Calculated properties

BeCd3SeTe3 (No. 8) was studied in r2SCAN meta-GGA, where its lowest optical-branch frequency at the BZ center (negative for an imaginary mode) equals 27.60 cm^-1.

Within vdW-DF2, Rb2Li2OBr2 (I4/mmm) is found to have a theoretical electronic band gap of 1.74 eV.